First-principles data

According to r2SCAN+U+rVV10, CuMgP2O7 [P-1, #2] has a maximum local magnetic moment of 0.75 μB, a saturation magnetic polarisation J_s of 0.00 T and an energy advantage of parallel spin alignment over the best alternative arrangement of -6 meV per magnetic atom.
At the r2SCAN+rVV10 level, VSe2I2 [C2/m] shows a maximum local magnetic moment of 1.30 μB, a saturation magnetic polarisation J_s of 0.00 T and an energy advantage of parallel spin alignment over the best alternative arrangement of -47 meV per magnetic atom.
At the r2SCAN+U level, Zn2Co3O8 (zinc cobalt oxide) [P6_3mc, #186] shows a maximum local magnetic moment of 0.82 μB, a saturation magnetic polarisation J_s of 0.00 T and an energy advantage of parallel spin alignment over the best alternative arrangement of -1 meV per magnetic atom.
According to r2SCAN+rVV10, intermetallic MgTi4Co5 [R-3m, #166] has a maximum local magnetic moment of 1.32 μB, a saturation magnetic polarisation J_s of 0.27 T, a modulus of the electron spin polarization P(E_F) of 91 % and an energy advantage of parallel spin alignment over the best alternative arrangement of 57 meV per magnetic atom.
At the r2SCAN level, MnFe2Ga3 [P4/mmm] shows a maximum local magnetic moment of 3.24 μB, a saturation magnetic polarisation J_s of 0.00 T, a modulus of the electron spin polarization P(E_F) of 0.00 % and an energy advantage of parallel spin alignment over the best alternative arrangement of -96 meV per magnetic atom.
At the r2SCAN level, intermetallic Nb8CrRh23 [P4/mmm, #123] shows a maximum local magnetic moment of 2.85 μB, a saturation magnetic polarisation J_s of 0.06 T, a modulus of the electron spin polarization P(E_F) of 7 % and an energy advantage of parallel spin alignment over the best alternative arrangement of 23 meV per magnetic atom.
At the r2SCAN level, intermetallic FeZn [P4/mmm, #123] shows a maximum local magnetic moment of 2.73 μB, a saturation magnetic polarisation J_s of 1.18 T, a modulus of the electron spin polarization P(E_F) of 39 % and an energy advantage of parallel spin alignment over the best alternative arrangement of 49 meV per magnetic atom.
According to r2SCAN, intermetallic FeCuGa [P4/nmm, #129] has a maximum local magnetic moment of 2.55 μB, a saturation magnetic polarisation J_s of 0.75 T, a modulus of the electron spin polarization P(E_F) of 16 % and an energy advantage of parallel spin alignment over the best alternative arrangement of 9 meV per magnetic atom.
At the HSE06 level, Sr2Fe2O5 (strontium iron oxide) [Fmmm, #69] shows a maximum local magnetic moment of 3.92 μB, a saturation magnetic polarisation J_s of 0.00 T and an energy advantage of parallel spin alignment over the best alternative arrangement of -170 meV per magnetic atom. As measured, Sr2Fe2O5 (Pnma) has an ordered moment of 4.5 μB (for Fe, 77 K).
According to r2SCAN, CoSi15N32 [R-3, #148] (remark: the magnetic order is undecided) has a maximum local magnetic moment of 0.78 μB, a saturation magnetic polarisation J_s of 0.03 T and an energy advantage of parallel spin alignment over the best alternative arrangement of 0.0 meV per magnetic atom.
At the r2SCAN level, intermetallic Mn24Ni5 [C2, #5] shows a maximum local magnetic moment of 3.57 μB, a saturation magnetic polarisation J_s of 0.00 T and a modulus of the electron spin polarization P(E_F) of 0.00 %.
At the r2SCAN level, Dy5Mo2O12 (dysprosium molybdenum oxide) [C2/m, #12] (remark: 4f moments left out; the magnetic order is undecided) shows a maximum local magnetic moment of 0.20 μB, a saturation magnetic polarisation J_s of 0.05 T and an energy advantage of parallel spin alignment over the best alternative arrangement of 0.0 meV per magnetic atom.
At the r2SCAN+U level, Na3Fe3TiO8 (sodium iron titanium oxide) [P2/m, #10] shows a maximum local magnetic moment of 4.01 μB, a saturation magnetic polarisation J_s of 0.00 T and an energy advantage of parallel spin alignment over the best alternative arrangement of -5 meV per magnetic atom.
According to HSE06, Ni16Ti7GeO32 [P-43m, #215] (remark: the magnetic order is undecided) has a maximum local magnetic moment of 1.71 μB and a saturation magnetic polarisation J_s of 0.00 T.
According to r2SCAN, intermetallic MnIr3Al4 [Pmmm, #47] has a maximum local magnetic moment of 3.10 μB, a saturation magnetic polarisation J_s of 0.31 T, a modulus of the electron spin polarization P(E_F) of 10 % and an energy advantage of parallel spin alignment over the best alternative arrangement of 28 meV per magnetic atom.
At the r2SCAN level, CaScAs (calcium scandium arsenide) [I4/mmm, #139] (remark: the magnetic order is undecided) shows a maximum local magnetic moment of 0.45 μB, a saturation magnetic polarisation J_s of 0.12 T, a modulus of the electron spin polarization P(E_F) of 48 % and an energy advantage of parallel spin alignment over the best alternative arrangement of 0.0 meV per magnetic atom.
According to r2SCAN, Ta3Co3C (tantalum cobalt carbide) [Fd-3m, #227] has a maximum local magnetic moment of 1.72 μB, a saturation magnetic polarisation J_s of 0.55 T, a modulus of the electron spin polarization P(E_F) of 0.00 % and an energy advantage of parallel spin alignment over the best alternative arrangement of 24 meV per magnetic atom.
According to r2SCAN, intermetallic Hf15Ti16MnAl16 [P-3m1, #164] has a maximum local magnetic moment of 3.80 μB, a saturation magnetic polarisation J_s of 0.00 T, a modulus of the electron spin polarization P(E_F) of 0.00 % and an energy advantage of parallel spin alignment over the best alternative arrangement of -124 meV per magnetic atom.
At the r2SCAN level, Mg8ZnIr7F48 (magnesium zinc iridium fluoride) [R-3, #148] (remark: the magnetic order is undecided) shows a maximum local magnetic moment of 0.62 μB, a saturation magnetic polarisation J_s of 0.13 T, a modulus of the electron spin polarization P(E_F) of 100 % and an energy advantage of parallel spin alignment over the best alternative arrangement of 2 meV per magnetic atom.
According to r2SCANh, BaLa7Ti8Sb8O48 [C2, #5] (remark: the magnetic order is undecided) has a maximum local magnetic moment of 0.26 μB and a saturation magnetic polarisation J_s of 0.01 T.
At the r2SCAN+U level, Li4Ni3Mn3O12 [P-1] (remark: the magnetic order is undecided) shows a maximum local magnetic moment of 2.65 μB, a saturation magnetic polarisation J_s of 0.51 T and an energy advantage of parallel spin alignment over the best alternative arrangement of -5 meV per magnetic atom.
According to r2SCAN, Cd3Zn12VSe16 (cadmium zinc vanadium selenide) [R3m, #160] (remark: the magnetic order is undecided) has a maximum local magnetic moment of 2.38 μB, a saturation magnetic polarisation J_s of 0.05 T and an energy advantage of parallel spin alignment over the best alternative arrangement of -1 meV per magnetic atom.
At the r2SCAN level, Y16InRu15O48 [P-1] shows a maximum local magnetic moment of 0.61 μB, a saturation magnetic polarisation J_s of 0.01 T and an energy advantage of parallel spin alignment over the best alternative arrangement of -8 meV per magnetic atom.
According to r2SCAN, Ca4RhZr4Ge7O28 [P1, #1] (remark: the magnetic order is undecided) has a maximum local magnetic moment of 0.45 μB, a saturation magnetic polarisation J_s of 0.02 T and an energy advantage of parallel spin alignment over the best alternative arrangement of 0.0 meV per magnetic atom.
According to r2SCAN, SrTi2Bi2O (strontium titanium bismuth oxide) [P4/mmm, #123] has a maximum local magnetic moment of 0.54 μB, a saturation magnetic polarisation J_s of 0.00 T, a modulus of the electron spin polarization P(E_F) of 0.00 % and an energy advantage of parallel spin alignment over the best alternative arrangement of -24 meV per magnetic atom.
At the r2SCAN+U level, Ca3Fe2Zr2SiO12 [I41/acd] shows a maximum local magnetic moment of 3.78 μB, a saturation magnetic polarisation J_s of 0.00 T and an energy advantage of parallel spin alignment over the best alternative arrangement of -14 meV per magnetic atom.
At the r2SCAN+U level, Ca3Mg2Fe(CO3)6 [P-1, #2] shows a maximum local magnetic moment of 3.48 μB, a saturation magnetic polarisation J_s of 0.00 T and an energy advantage of parallel spin alignment over the best alternative arrangement of -1 meV per magnetic atom.
According to r2SCAN, CaV3O5 [Cmcm] has a maximum local magnetic moment of 1.66 μB, a saturation magnetic polarisation J_s of 0.00 T and an energy advantage of parallel spin alignment over the best alternative arrangement of -123 meV per magnetic atom.
At the r2SCAN level, Ce2NiGe3 (cerium nickel germanide) [P6/mmm, #191] (remark: the magnetic order is undecided) shows a maximum local magnetic moment of 0.96 μB, a saturation magnetic polarisation J_s of 0.19 T and a modulus of the electron spin polarization P(E_F) of 44 %.
According to vdW-DF-cx, ZrMoO4 (zirconium molybdenum oxide) [I4_1/amd, #141] has a maximum local magnetic moment of 1.16 μB, a saturation magnetic polarisation J_s of 0.00 T and an energy advantage of parallel spin alignment over the best alternative arrangement of -17 meV per magnetic atom.
According to r2SCAN, intermetallic ScCo2Ga3 [Cmcm, #63] has a maximum local magnetic moment of 0.67 μB, a saturation magnetic polarisation J_s of 0.00 T, a modulus of the electron spin polarization P(E_F) of 0.00 % and an energy advantage of parallel spin alignment over the best alternative arrangement of -5 meV per magnetic atom.
At the r2SCAN level, ScZr30Sn18Si5 [R-3m] shows a maximum local magnetic moment of 0.67 μB, a saturation magnetic polarisation J_s of 0.00 T, a modulus of the electron spin polarization P(E_F) of 0.00 % and an energy advantage of parallel spin alignment over the best alternative arrangement of -6 meV per magnetic atom.